Calculated properties

## RhLaC2 in Amm2
DFT-r2SCAN results
number of 2p electrons per carbon atom in filled states: 3.1
centre of gravity of the occupied C 2p states with respect to the Fermi energy: -4.93 eV

## ZrPbCl6 in C2/m
r2SCAN+rVV10 results
electric field gradient V_zz at Pb: -12.6 ×10²¹ V/m²
η of the EFG at Pb: 0.35
electric field gradient V_zz at Zr: -1.01 ×10²¹ V/m²
η of the EFG at Zr: 0.32
abs(C_Q) for Zr: 4.29 MHz
highest NQR transition frequency for Zr: 1.26 MHz

## Tl2AgNp3O12 in R-3m
DFT-r2SCAN results
electron effective mass in the ab plane: 31 m_e

## Na3ScCl6 in P21/c
DFT-r2SCAN results
K_0: 25 GPa

## Al2Au2Ba in C2/c
DFT-r2SCAN results
density of states at the Fermi level: 0.36 per eV per atom

## Ni3Sc in Pm-3m
DFT-r2SCAN results
mean Sc Bader volume: 9.2 Å^3
mean Ni Bader volume: 13.4 Å^3

## K2U2VSe6 in C2/m
r2SCAN+rVV10 shifted to the HSE06 gap results
calculated offset of the absorption onset above the band gap: 0.14 eV
absorption threshold for vertical transitions at α = 10 μm⁻¹: 1.85 eV
maximum theoretical PV efficiency for a 0.5-micrometer-thick absorber (direct absorption only): 23.8 %

## C4H10Cl4O2W in Cc
r2SCAN+rVV10 results
c-axis electron effective mass: 28 m_e

## La2NiRh3Si4 in P-4m2
DFT-r2SCAN results
free-carrier plasma frequency: 3.83 eV
rms band velocity at the Fermi level: 3.81 ×10⁵ m/s
interconnect figure of merit ρλ: 14.2 ×10⁻¹⁶ Ω m²
minimum plasma frequency: 1.97 eV
highest plasma frequency ω_p in any direction: 4.48 eV
product of resistivity and electron mean free path along the most favourable axis: 10.5 ×10⁻¹⁶ Ω m²

## ZnAg2La in Fm-3m
DFT-r2SCAN results
unscreened intraband plasma energy: 5.09 eV
lowest plasmon frequency: 11.17 eV
negative of the ratio of the real to the imaginary part of the permittivity at 633 nm: 0.99
total solar absorptance of an opaque surface: 36 %
luminous transmittance T_lum for a 10 nm thin film: 42 %
average interband ε₂ between 800 and 2500 nm: 26

## Ga4Pr9 in I4/m
DFT-r2SCAN results
mean net atomic charge of Pr from Bader analysis: 0.82 e
mean net atomic charge of Ga from Bader analysis: -1.81 e

## Ir4Ca3Si4 in I-43m
DFT-r2SCAN results
free-carrier plasma frequency: 2.21 eV
rms band velocity at the Fermi level: 2.62 ×10⁵ m/s
interconnect figure of merit ρλ: 33.3 ×10⁻¹⁶ Ω m²

## SnAlRh4Mg2 in P4/mmm
DFT-r2SCAN results
number of 4d electrons per rhodium atom in filled states: 8.7
centre of gravity of the occupied Rh 4d states with respect to the Fermi energy: -2.55 eV
number of 3p electrons per aluminum atom in filled states: 2.3
centre of gravity of the occupied Al 3p states with respect to the Fermi energy: -3.57 eV
number of 5s electrons per tin atom in filled states: 1.3
centre of gravity of the occupied Sn 5s states with respect to the Fermi energy: -8.66 eV

## Ga2IrRu in P4/mmm
DFT-r2SCAN results
unscreened intraband plasma energy: 6.38 eV
lowest principal unscreened plasma frequency: 6.17 eV
lowest plasmon frequency: 19.76 eV
total solar absorptance of an opaque surface: 43 %
luminous transmittance T_lum for a 10 nm thin film: 37 %
spectral width of the hyperbolic regime: 0.00 eV

## Ni7AlSi2 in I4/mmm
DFT-r2SCAN results
mean net atomic charge of Ni from Bader analysis: -0.46 e
mean net atomic charge of Al from Bader analysis: 1.97 e
mean net atomic charge of Si from Bader analysis: 0.64 e

## IrLa4NSe2 in P2/m
r2SCAN+rVV10 results
orbital-resolved DOS at E_F for La 5d (eV⁻¹ per La atom): 0.78
orbital-resolved DOS at E_F for La 4f (eV⁻¹ per La atom): 0.072
orbital-resolved DOS at E_F for Ir 5d (eV⁻¹ per Ir atom): 0.14
orbital-resolved DOS at E_F for N 2p (eV⁻¹ per N atom): 0.066
orbital-resolved DOS at E_F for Se 4p (eV⁻¹ per Se atom): 0.069

## Rb2H3PO8Se in Pc
DFT-r2SCAN results
effective electron mass at 11° to the ab-plane normal: 0.66 m_e
b-axis electron effective mass: 0.70 m_e
m_e* (11° from [100]): 0.74 m_e

## Fe7Zr4Ge6 in Im-3m
DFT-r2SCAN results
abs(C_Q) for Ge: 32.8 MHz
highest NQR transition frequency for Ge: 5.46 MHz

## delafossite silver chromium dioxide
r2SCAN+U results
separation of the two highest valence bands in the VBM spin channel: 0.00 eV

## MnHg2CsCl8 in P-1
r2SCAN+U+rVV10 shifted to the HSE06 gap results
calculated offset of the absorption onset above the band gap: 0.12 eV
absorption threshold for vertical transitions at α = 10 μm⁻¹: 4.48 eV
589 nm absorption coefficient due to k-conserving transitions: 0.00 per μm
maximum theoretical PV efficiency for a 0.5-micrometer-thick absorber (direct absorption only): 8.4 %

## Zn2FeLa5 in Pbam
DFT-r2SCAN results
volume per atom: 28.6 Å³/atom

## GaPd2Hf2Sb in I-42d
r2SCAN shifted to the HSE06 gap results
calculated offset of the absorption onset above the band gap: 0.47 eV
absorption threshold for vertical transitions at α = 10 μm⁻¹: 1.61 eV
589 nm absorption coefficient due to k-conserving transitions: 36 per μm
maximum theoretical PV efficiency for a 0.5-micrometer-thick absorber (direct absorption only): 14.0 %

## CsPuCl6 in C2/m
r2SCAN+rVV10 results
formation energy: -1.96 eV atom⁻¹

## InAu4Sc in C2/m
DFT-r2SCAN results
elastic constant C11: 214 GPa
elastic constant C12: 103 GPa
elastic constant C13: 93.5 GPa
elastic constant C22: 137 GPa
elastic constant C23: 101 GPa
elastic constant C33: 132 GPa